Task: estimate the DFT (r2SCAN) result for orthorhombic Y6InGa2 in #71.
Answer: volume 28 Å3/atom

Task: estimate the DFT (r2SCAN) result for monoclinic Pd8Al2Sn in #12.
Answer: volume 15 Å3/atom